compound & space group & functional & result \\
\hline
Ba$_{2}$MgAs$_{2}$ & P2$_{1}$/c & r2SCAN+rVV10 & 5p orbital population per Ba atom (occupied states) 6.0; occupied Ba 5p band centre relative to the VBM -13.04 eV; 4s orbital population per As atom (occupied states) 1.8; occupied As 4s band centre relative to the VBM -9.15 eV; 4p orbital population per As atom (occupied states) 5.0; occupied As 4p band centre relative to the VBM -1.10 eV \\
Y2Pt5Cu5 & Pmmm & r²SCAN & atomic volume 16.2 Å³ per atom \\
C$_{12}$H$_{18}$ClIrO & P$\bar{1}$ & r2SCAN+rVV10 & VB1–VB2 splitting 0.02 eV \\
CuTaO$_{3}$F & P$\bar{1}$ & r2SCAN+U & ⟨μ$_{spin}$(Cu)⟩ including induced moments 1 μB \\